Calculated properties

W2MoO9 (Cmmm); revPBE (remark: doubtful: it includes the strain energy of another functional's geometry); formation energy: -1.90 eV/atom